[MACE-MPA-0 (machine-learned potential)] Zr4ZnC2Sb in P-6m2: formation enthalpy = -0.71 eV per atom
[PET-OMAD-S (machine-learned potential)] ordered Cd0.25Zn0.75S in P-4m2: formation enthalpy = -0.77 eV per atom
[r2SCAN+D3(BJ)-ATM] YFI2 in P63/mmc, +3% (11-20) biaxial strain: V/N = 29.7 A^3/atom
[PBEsol+DMFT] PtIrNi2Al4 in Pmm2: long-time d-shell moment in the paramagnet (maximum over sites) = 0.040 μB, largest instantaneous d-shell magnetic moment = 0.926 μB, effective mass enhancement = 1.102